Simulation summary

Within r²SCAN+D3(BJ), a neutral O-site vacancy (next to 1 Mg, 1 Sn and 2 Zn) in orthorhombic MgSnZn₂O₄ (Pmm2) (supercell size: 32 atoms) is found to have an average outward movement of the atoms coordinating the defect site of -0.154 Å and a largest displacement magnitude among host-lattice atoms of 0.340 Å.
Within r2SCAN, a neutral Se-site vacancy (site 6 of 7) in monoclinic Cd₇HgSe₇Te (Cm) (supercell size: 32 atoms) is found to have an average outward movement of the atoms coordinating the defect site of -0.169 Å and a largest displacement magnitude among host-lattice atoms of 1.273 Å.
Within PBEsol, a neutral O vacancy in Fe2Zn2OTe3 (P2221) (32-atom cell) is found to have an average outward movement of the atoms coordinating the defect site of 0.084 Å and a largest displacement magnitude among host-lattice atoms of 0.602 Å.
A neutral Rh-site vacancy (next to 12 Rh) in cubic WRh₇ (Fm3̄m) (supercell size: 32 atoms) was studied in r2SCAN, where its average outward movement of the atoms coordinating the defect site equals -0.008 Å and its largest displacement magnitude among host-lattice atoms equals 0.008 Å.